DFT-HSE06 run on GaAl3O6 [Pmma] finished: magnetic moment = 0.0 μB per atom